| Crystal | Symmetry | System | Method | Root-mean-square displacement of Ga along one axis at 0 K by r2SCAN [Å] | Root-mean-square displacement of Ga along one axis at 298 K by r2SCAN [Å] |
|---|---|---|---|---|---|
| ordered Sc1.5Ga0.5N | No. 194 | element: Ga, at: M | r²SCAN, harmonic | 0.0544 | 0.143 |